According to DFT (PBEsol), Cu₂AuSn₂ (P3m1) has a product of resistivity and electron mean free path along the c direction of 12.74 10⁻¹⁶ Ω m².

At the DFT (PBEsol) level, PtAl₃ (P3̄m1) shows a product of resistivity and electron mean free path along the c direction of 10.15 10⁻¹⁶ Ω m².

At the DFT-LDA level, hexagonal close-packed zinc shows a product of resistivity and electron mean free path along the c direction of 7.417 10⁻¹⁶ Ω m².

According to DFT (PBEsol), AlGa (R-3m) (on the lattice of MgGa) (remark: doubtful) has a product of resistivity and electron mean free path along the c direction of 5.370 10⁻¹⁶ Ω m².

At the DFT (r2SCAN) level, Ca₂Pd (I4/mcm) shows a product of resistivity and electron mean free path along the c direction of 16.24 10⁻¹⁶ Ω m².

At the DFT (r2SCAN) level, Sc3AuGa2 (P4/mmm) shows a product of resistivity and electron mean free path along the c direction of 29.76 10⁻¹⁶ Ω m².

At the DFT (r2SCAN) level, BaLa₂Zn₃ (P4/mmm) shows a product of resistivity and electron mean free path along the c direction of 25.29 10⁻¹⁶ Ω m².

At the DFT (r2SCAN) level, Ti2Ge (P4/nmm) shows a product of resistivity and electron mean free path along the c direction of 33.28 10⁻¹⁶ Ω m² and an energy relative to the P6̄2m phase of 35.71 meV/atom.

At the DFT (PBEsol) level, rutile WO2 (P42/mnm) shows a product of resistivity and electron mean free path along the c direction of 12.59 10⁻¹⁶ Ω m².

According to DFT (r2SCAN), RhCu₅ (P4/mmm) has a product of resistivity and electron mean free path along the c direction of 14.20 10⁻¹⁶ Ω m².

At the DFT (r2SCAN) level, AgLaSn (P4/nmm) shows a product of resistivity and electron mean free path along the c direction of 71.59 10⁻¹⁶ Ω m².

At the DFT (PBEsol) level, GaAs (gallium(III) arsenide) (P6₃/mmc) shows a product of resistivity and electron mean free path along the c direction of 10.07 10⁻¹⁶ Ω m².

According to DFT (r2SCAN), TiAgSn (P6₃/mmc) has a product of resistivity and electron mean free path along the c direction of 12.08 10⁻¹⁶ Ω m².

According to DFT (r2SCAN), Ga₂NAs (P3m1) (-0.5% equibiaxial strain in (0001)) has a product of resistivity and electron mean free path along the c direction of 99.01 10⁻¹⁶ Ω m², a total energy per atom referenced to zero strain of 0.523 meV/atom and an average in-plane stress (σ_xx + σ_yy)/2 (tensile > 0) of -1.055 GPa.

At the DFT (PBEsol) level, CaCu₂Au₃ (P6/mmm) (same cell size and shape as CaCu₂Zn₃) shows a product of resistivity and electron mean free path along the c direction of 7.679 10⁻¹⁶ Ω m².

According to DFT (r2SCAN), Sr₂GaAuN (P4/mmm) has a product of resistivity and electron mean free path along the c direction of 18.93 10⁻¹⁶ Ω m².

At the DFT (r2SCAN) level, ZrTiAg (P4/mmm) shows a product of resistivity and electron mean free path along the c direction of 16.79 10⁻¹⁶ Ω m².

At the optPBE-vdW level, AlB2-type zirconium diboride shows a product of resistivity and electron mean free path along the c direction of 24.29 10⁻¹⁶ Ω m².

At the DFT (PBEsol) level, RuSn₂ (I4/mcm) shows a product of resistivity and electron mean free path along the c direction of 13.19 10⁻¹⁶ Ω m².

At the DFT (r2SCAN) level, TiTa₂CN₂ (P3̄m1) shows a product of resistivity and electron mean free path along the c direction of 6.403 10⁻¹⁶ Ω m².

At the DFT (PBEsol) level, CaCu₂As₂ (P3̄m1) shows a product of resistivity and electron mean free path along the c direction of 30.22 10⁻¹⁶ Ω m².

According to DFT (PBEsol), Ti₂Nb₃ (R3̄m) (same cell size and shape as Ti₂W₃) has a product of resistivity and electron mean free path along the c direction of 8.254 10⁻¹⁶ Ω m².

According to DFT (PBEsol), ZrMo2CN2 (I4mm) has a product of resistivity and electron mean free path along the c direction of 29.20 10⁻¹⁶ Ω m².

According to DFT (r2SCAN), MgLaCuGa₂ (I4̄m2) has a product of resistivity and electron mean free path along the c direction of 11.59 10⁻¹⁶ Ω m².

According to DFT (PBEsol), Y₃In (P4/mmm) (remark: doubtful) has a product of resistivity and electron mean free path along the c direction of 13.96 10⁻¹⁶ Ω m².

According to DFT (PBEsol), SrPdSn₃ (I4mm) has a product of resistivity and electron mean free path along the c direction of 24.87 10⁻¹⁶ Ω m².

According to DFT (r2SCAN), CaAg₃Ga₂ (P6/mmm) has a product of resistivity and electron mean free path along the c direction of 10.20 10⁻¹⁶ Ω m².

At the BEEF-vdW level, CuAl4 (R-3m) shows a product of resistivity and electron mean free path along the c direction of 7.995 10⁻¹⁶ Ω m².

At the DFT (PBEsol) level, WN (tungsten mononitride) (P6̄2m) shows a product of resistivity and electron mean free path along the c direction of 6.015 10⁻¹⁶ Ω m².

According to DFT (r2SCAN), Ti₂RuAgAl₂ (P6̄m2) has a product of resistivity and electron mean free path along the c direction of 11.47 10⁻¹⁶ Ω m².

At the DFT (r2SCAN) level, SrAu2AgZn2 (P-3m1) shows a product of resistivity and electron mean free path along the c direction of 26.81 10⁻¹⁶ Ω m².

According to DFT (r2SCAN), MgSc₂ZrO (P4/mmm) has a product of resistivity and electron mean free path along the c direction of 11.28 10⁻¹⁶ Ω m².